Calculated properties

[HSE06] 2H-WSe2, Bi_W: shortest Bi–Se separation, defect charge 0 = 2.70 angstrom, Bi off-site displacement, q = 0 = 0.24 angstrom, shortest Bi–Se separation, defect charge -1 = 2.71 angstrom, Bi off-site displacement, q = -1 = 0.25 angstrom, shortest Bi–Se separation, defect charge -2 = 2.74 angstrom, Bi off-site displacement, q = -2 = 0.16 angstrom